Formula, System, Theory, Result
product complex of the gas-phase protolysis Rh(C2H4)2Cp + CH3OH → Rh(C2H4)2(CH3O) + CpH, spin multiplicity 1, ωB97X-D3(BJ), entropy at 298 K and 1 bar relative to the separated reactants -173.7 J/(mol K); total Hirshfeld charge on the first reactant's atoms 0.25 e
gas-phase adduct of NiCl2 with NH3 preceding oxidative addition to form NiH(NH2)Cl2, in the S = 1 spin state, ωB97X-D3(BJ), entropy at 298 K and 1 bar relative to the separated reactants -111.2 J/(mol K); total Hirshfeld charge on the first reactant's atoms -0.29 e; net spin population on the first reactant's atoms 1.92
gas-phase adduct of Ni(CO)3 with CH3OH preceding oxidative addition to form NiH(CH3O)(CO)3, spin multiplicity 1, ωB97X-D3(BJ), entropy at 298 K and 1 bar relative to the separated reactants -132.1 J/(mol K); total Hirshfeld charge on the first reactant's atoms -0.17 e
intermediate formed when TaCl5 undergoes gas-phase ligand exchange with Al(CH3)3 to yield Ta(CH3)Cl4 and Al(CH3)2Cl, "2S+1 = 1, both reactant-side and product-side bonds present", ωB97X-D3(BJ), entropy at 298 K and 1 bar relative to the separated reactants -185.6 J/(mol K); total Hirshfeld charge on the first reactant's atoms 0.01 e